DFT results

Formula, Symmetry, Case, Theory, Remark, Result
"decomposition SiFCH3* → SiCH3* + F* over Si-terminated IrSi(011), indexed with b < a < c", -, -, RPBE//rev-vdW-DF2, -, activation energy from the adsorbed reactant 0.48 eV
a Si dangling bond (backed by three Si) near the interface of HfO2/SiO2 on Si(001), -, "0.6 Å into the Si from interface 4, the lower (001) face of Si against SiO2, total charge 0, reaction: Si• + NH3 → Si-NH2 + H", r²SCAN+rVV10, "one path at one site in one model; the released atom ends up bonded, not free; the bonds that change differ from those named; not checked against measurements", "IS energy referenced to the separated reactants, neutral dangling bond and gas-phase NH3 -0.44 eV; energy of the transition state with respect to the neutral dangling bond plus free NH3 0.89 eV"
gaseous BHMe2, -, name: dimethylborane, binary-encounter-Bethe (BEB) theory on Hartree-Fock orbitals with an ωB97M-V threshold, not checked against measurements, maximum total electron ionization cross section σ_max 8.23 Å²; incident electron energy at maximum ionization cross section 72 eV
gaseous RuOBr2, -, name: dibromooxoruthenium, binary-encounter-Bethe (BEB) theory on Hartree-Fock orbitals with an ωB97M-V threshold, not checked against measurements; Hartree-Fock's electronic state may differ from DFT's; a ground state's spin is unsure, total ionization cross section at an incident electron energy of 10 eV 0.0476 Å²; total ionization cross section at an incident electron energy of 12 eV 0.444 Å²; total ionization cross section at an incident electron energy of 15 eV 2.09 Å²; total ionization cross section at an incident electron energy of 20 eV 5.02 Å²; total ionization cross section at an incident electron energy of 30 eV 8.95 Å²; total ionization cross section at an incident electron energy of 50 eV 12.1 Å²
Si-Ge bond oxidation in an aqueous medium with H2O2 as the oxidizing agent (SiGe represented by a SiH(GeH3)2-GeH3 cluster), -, "3 additional explicit water molecules, 1 M etchant, single-step oxidation", ωB97M-V/C-PCM//B3LYP-D4, this method missed its lab check; the change with temperature is unreliable; ωB97M-V's barriers for Ge and SiGe are far above those from measured etch rates, decadic logarithm of the Eyring–Polanyi rate per bond in s⁻¹ at 80 °C with etchant at 1 mol dm⁻³ -11.5
low-density amorphous InGaZnO4 (5.24 g/cm³), -, "O atom (bonded to 3 In; 3.63 Å from the defect) at interstitial H (charge -1; as a hydroxyl; nearest metals In at 2.4 Å, In at 2.5 Å, Zn at 2.6 Å, Zn at 2.8 Å and Ga at 3.1 Å)", r²SCAN, "such values missed their lab check; a learned potential made the glass; metals trap two of the electrons, and in HSE06 such forms are almost never as stable as charge +1; includes a lasting rearrangement of the glass", ¹⁷O quadrupole coupling C_Q (eQV_zz/h) 4.82 MHz; EFG tensor asymmetry 0.48
zinc-blende InP, F-43m, "B on In's site next to interstitial H, in its lowest form at each charge", HSE, -, "formation energy change ΔE_form at the VBM for defect charge +1 and a -1.5% hydrostatic change in cell volume -107 meV; formation energy change ΔE_form at the VBM for defect charge +1 and a +1.5% hydrostatic change in cell volume 99 meV; change in defect formation energy at -2% biaxial strain in the (001) plane, most favorable orientation, charge state +1, Fermi level at the VBM -70 meV; change in defect formation energy at +2% biaxial strain in the (001) plane, most favorable orientation, charge state +1, Fermi level at the VBM 239 meV; change in defect formation energy at -1% strain under uniaxial stress along [110] for charge state +1, most favorable orientation, Fermi level at the VBM -17 meV; change in defect formation energy at +1% strain under uniaxial stress along [110] for charge state +1, most favorable orientation, Fermi level at the VBM 24 meV"
NH3 adsorbed on the hydroxylated monoclinic ZrO2 (-111) surface (4.5 bridging OH/nm²), -, "adsorbed as the whole molecule, 0.75 per square nanometre", RPA+rSE@PBEsol//r²SCAN+rVV10, not checked against measurements; a bond of the surface opens, adsorption energy E_ads (negative = exothermic) -1.19 eV